tetragonal Ga3Al2As2Sb3(100) surface (space group I-4m2) (8.4 Å slab) was studied in HSE06 (remark: doubtful: the cells may differ in a second way, such as a distortion that only some of them made, so their differences needn't come from the stated change), where its film thickness (nucleus to nucleus) equals 7.452 Å. Within r2SCAN, tetragonal Sr2NiH5(100) surface (space group I4mm) (5.2 Å slab) is found to have a film thickness (nucleus to nucleus) of 4.461 Å and a minimum interatomic distance of 1.599 Å. The (11-20) surface of BaAu3Si (space group R3m) (13.5 Å film) was studied in r2SCAN (remark: doubtful: the cells may differ in a second way, such as a distortion that only some of them made, so their differences needn't come from the stated change), where its film thickness (nucleus to nucleus) equals 13.35 Å and its minimum interatomic distance equals 2.397 Å. Within HSE06, the (100) surface of K2CdSbH (space group P21/m) (7.1 Å film) is found to have a film thickness (nucleus to nucleus) of 5.357 Å and a minimum interatomic distance of 1.907 Å. Within HSE06, the (100) surface of TlHF2 (space group I4/mcm) (5.9 Å film) is found to have a film thickness (nucleus to nucleus) of 4.320 Å and a minimum interatomic distance of 1.009 Å. Within HSE06, cubic NH4At(110) surface (space group P-43m) (15.4 Å slab) is found to have a film thickness (nucleus to nucleus) of 13.91 Å and a minimum interatomic distance of 1.016 Å. The (110) surface of BeH2 (space group I-42d) (13.9 Å film) was studied in HSE06, where its film thickness (nucleus to nucleus) equals 13.50 Å and its minimum interatomic distance equals 1.345 Å. tetragonal LaTa2Fe3(110) surface (space group P4/mmm) (4.3 Å slab) was studied in r2SCAN, where its film thickness (nucleus to nucleus) equals 3.178 Å. The (100) surface of K4H3F (space group I4/mmm) (13.7 Å film) was studied in HSE06, where its film thickness (nucleus to nucleus) equals 11.25 Å and its minimum interatomic distance equals 2.680 Å. Within HSE06, the (100) surface of KHS (space group Cmcm) (4.6 Å film) is found to have a film thickness (nucleus to nucleus) of 4.403 Å and a minimum interatomic distance of 1.336 Å. trigonal Ba2SeH2(10-11) surface (space group P-3m1) (6.9 Å slab) was studied in HSE06, where its film thickness (nucleus to nucleus) equals 4.461 Å and its minimum interatomic distance equals 2.467 Å. Within HSE06, tetragonal SrH4N2(110) surface (space group I41/amd) (5.8 Å slab) is found to have a film thickness (nucleus to nucleus) of 5.604 Å and a minimum interatomic distance of 1.018 Å. orthorhombic TiTa(100) surface (space group Cmmm) (9.3 Å slab) was studied in r2SCAN (remark: doubtful: the cells may differ in a second way, such as a distortion that only some of them made, so their differences needn't come from the stated change), where its film thickness (nucleus to nucleus) equals 7.137 Å. Within r2SCAN, the (110) surface of V2In (space group I4/mmm) (4.5 Å film) is found to have a film thickness (nucleus to nucleus) of 3.378 Å. Within HSE06, the (110) surface of Rb2PtH6 (space group Fm-3m) (11.9 Å film) is found to have a film thickness (nucleus to nucleus) of 11.17 Å and a minimum interatomic distance of 1.625 Å. The (110) surface of La2H5 (space group I41/amd) (9.7 Å film) was studied in PBEsol, where its film thickness (nucleus to nucleus) equals 7.977 Å and its minimum interatomic distance equals 2.234 Å.